compound & space group & case & theory & remark & result \\
\hline
NbRhCoGa & F-43m & Zn substituting for Ga, 1 in 8 & DFT-r2SCAN & - & unit-cell parameter a 6.095 Å; average distance from the impurity site to the 8 nearest atoms 2.648 Å; relative change in volume per atom -0.229 % \\
Ti3Mo2Ni & P4/mmm & - & EAM (force field) & - & compression modulus 151 GPa \\
SnLa & - & film, in (001) orientation,, approx. thickness 13 Å, Ba instead of the outermost La & DFT-r2SCAN & - & DOS near E$_{F}$ (about ±0.2 eV) 0.857 states/eV per atom \\
Al$_{2}$PdAgMg & P-1 & - & AM05 & - & DOS near E$_{F}$ (about ±0.4 eV) 0.273 states/eV per atom \\
ZnBeTeS & Cm & - & DFT-PBEsol & - & cell volume per atom 20.6 A^3/atom \\
Ti$_{2}$Hf$_{3}$Ge$_{3}$ & P6$_{3}$/mcm & neutral Ge self-interstitial, 32-atom supercell, elemental reference states & LAK & doubtful: it includes the strain energy of another functional's geometry & E$_{form}$ 1.28 eV \\
full-Heusler Ru$_{2}$TiGe(110) & - & 10.6 Å thin film & r2SCAN+SOC & - & E$_{vac}$ − E$_{F}$ 4.34 eV \\
Ga$_{3}$HgAgBa & P6$_{3}$/mmc & - & LDA (VWN) & - & DOS near E$_{F}$ (about ±0.4 eV) 0.362 states/eV per atom \\